First-principles data

At the r2SCAN+rVV10 level, YPS (Pnma) shows a net magnetic moment μ of 0.0 μ_B/atom.